- gas-phase dissociation Si(allyl)Me3 → SiMe3 + allyl: ωB97M-V//ωB97X-D3(BJ) (remark: not checked against measurements) bond dissociation energy at 0 K 3.34 eV
- gas-phase dissociation iPr-fmd → (CH3)2CHNCHN + iPr, parent molecule: the neutral radical of the N,N'-diisopropylformamidinato ligand: ωB97M-V//ωB97X-D3(BJ) (remark: not checked against measurements) bond dissociation energy at 0 K 3.24 eV
- reaction WHF₂(g) → WF₂(g) + H(g): B2GP-PLYP-D3(BJ)//ωB97X-D3(BJ) (remark: not checked against measurements; a ground state's spin is unsure) bond dissociation energy at 0 K 2.44 eV
- the gas-phase dissociation CCl2Br → CCl2 + Br: B2GP-PLYP-D3(BJ)//ωB97X-D3(BJ) (remark: not checked against measurements) bond dissociation energy at 0 K 2.27 eV
- the gas-phase dissociation CF2CFCF2 → C2F3 + CF2, parent molecule: pentafluoroallyl radical: r²SCAN-D4//ωB97X-D3(BJ) (remark: not checked against measurements) bond dissociation energy at 0 K 3.53 eV
- gas-phase dissociation Sn(hmds) → Sn + hmds, hmds: bis(trimethylsilyl)amido: r²SCAN-D4//ωB97X-D3(BJ) (remark: not checked against measurements; an atom's spin-orbit lowering may be too small) bond dissociation energy at 0 K 3.10 eV
- the gas-phase dissociation ScFCl2 → ScCl2 + F: B2GP-PLYP-D3(BJ)//ωB97X-D3(BJ) (remark: not checked against measurements) bond dissociation energy at 0 K 6.88 eV
- the gas-phase dissociation Ni(C2H4)(CO)3 → Ni(CO)3 + C2H4: B2GP-PLYP-D3(BJ)//ωB97X-D3(BJ) (remark: not checked against measurements) bond dissociation energy at 0 K 1.11 eV
- gas-phase dissociation GaCpCl2 → GaCpCl + Cl: ωB97M-V//ωB97X-D3(BJ) (remark: not checked against measurements) bond dissociation energy at 0 K 4.09 eV
- gas-phase dissociation Zn(SMe) → Zn + SMe: PBE0-D3(BJ)//ωB97X-D3(BJ) (remark: not checked against measurements) bond dissociation energy at 0 K 1.02 eV
- gas-phase dissociation Ti(NH2)2(NMe2)2 → Ti(NH2)(NMe2)2 + NH2: PBE0-D3(BJ)//ωB97X-D3(BJ) (remark: not checked against measurements) bond dissociation energy at 0 K 3.64 eV
- gas-phase dissociation AlMe2(NEtMe) → AlMe(NEtMe) + CH3: PBE0-D3(BJ)//ωB97X-D3(BJ) (remark: not checked against measurements) bond dissociation energy at 0 K 3.42 eV